Calculated properties

With r2SCAN-D4//PBE0-D3(BJ), we obtain for gaseous PtI4 (remark: the program warned about an electronic state; a species has a lower, rearranged form) an energy of the triplet relative to the singlet of 1.2 kJ mol⁻¹.
With r2SCAN-D4//ωB97X-D3(BJ), we obtain for the gas-phase dissociation i-C3F7I → CF3CFI + CF3 (parent molecule: heptafluoro-2-iodopropane) (remark: not checked against measurements) a ΔE$_{diss}$(0 K) of 3.37 eV.
Calculations on the reaction Cl(g) → Cl(surface) on Mo(110) + 0.5 ML O (2×1, 3-fold hollow) + 10.7 Cl(ads) per nm² (1.12 nm² cell) with rev-vdW-DF2//r2SCAN+rVV10 (remark: r2SCAN+rVV10 missed its lab check; a rebuilt layer, which a real surface needn't reach) yield an average ΔE of reaction over the coverage range from zero to the present coverage of -2.97 eV.
Calculations on pyridine adsorbed on 4H-SiC(0001), with one H on each top Si atom (coverage 1.02 per nm², intact) with r2SCAN+rVV10 yield a net QTAIM charge of the adsorbate of 0.00 e and a change in vacuum level on adsorption of -0.10 eV.
Calculations on the initial uptake of MoO2Cl2 after the inhibitor (dimethylamino)trimethylsilane (100 Pa; a layer with a one-molecule gap in each cell wherever it stays) on clean Ru(0001) compared with amorphous HfO$_2$ with an OH density of 6.7 nm⁻² (precursor at 10 Pa) with transition-state theory on r2SCAN+rVV10 (no better than guessing on published processes) (remark: this method missed its lab check on sticking probabilities; first steps on ideal surfaces, not a film's selectivity; one patch of a glass that a learned potential made; this approach missed its lab check on selectivity; uptake on Ru(0001) may be too high) yield a log10 of the ratio of the uptake rate on Ru(0001) to that on HfO$_2$ at 250 °C of 0.0.
Calculations on Ca-Hf co-doped wurtzite AlN with 25% Ca and 25% Hf on the cation sites (stress-free, one quasi-random Al24Ca12Hf12N48 cell) with r2SCAN+rVV10 yield a Q$_{Bader}$(Al), mean of 2.48 e, a Q$_{Bader}$(Ca), mean of 1.44 e, a Q$_{Bader}$(Hf), mean of 2.29 e and a Q$_{Bader}$(N), mean of -2.17 e.
Calculations on aniline adsorbed on α-cristobalite SiO$_2$(101) surface with 4.9 NH$_2$ groups per nm² (1.63 nm² cell) with HSE06-D3(BJ)//r2SCAN+rVV10 (remark: not checked against measurements; the slab has a lower form; the surface is metastable, as it has a lower form) yield an energy of molecular adsorption, with negative values meaning bound of -0.78 eV.
Calculations on the reaction MoF6 → MoF5* + F* (opening one of the surface's Si-N bonds) on amorphous Si$_3$N$_4$ with surface densities of 4.3 NH$_2$ and 4.3 NH per nm² (1.16 nm² cell) with r2SCAN+rVV10 (remark: its edge-sharing tetrahedra may be unusually reactive; one patch of a glass that a learned potential made; the slab has a lower form) yield a Mo-N distance of the bond formed in the reaction, in the product geometry of 1.88 Å and a F-Si distance of the bond formed in the reaction, in the product geometry of 1.60 Å.